DFT results

CrZrBa2O6 [Fm-3m]; r²SCAN; near-Fermi-level density of states (DOS, window half-width ≈ 0.4 eV): 0.325 states/eV per atom; spin polarization ratio near the Fermi energy: 99.90 %; largest local magnetic moment (spin contribution): 1.886 Bohr magnetons
Nb8Ta [I4/mmm], (100) facet, 14.7-Å-thick slab; LDA (remark: doubtful: it includes the strain energy of another functional's geometry); surface energy: 2.76 J m-2
CuPtFe [Imm2], neutral platinum vacancy (VPt), 27-site supercell, all Δμ = 0 relative to the elemental phases; r2SCAN+rVV10 (remark: doubtful: it includes the strain energy of another functional's geometry); energy of formation: 2.46 eV
ordered ZnSn0.25Ge0.75N2 [P1]; GAM (remark: doubtful: it includes the strain energy of another functional's geometry); mixing energy relative to ZnGeN2 and ZnSnN2 in the Pna21 structure: 12.19 meV per atom